{"formula": "Bi2Te3-type diindium tritelluride", "sg": "R-3m", "case": "two-dimensional crystal, layer number N = 1", "xc": "PBE+D3(BJ)", "work function [eV]": 5.3}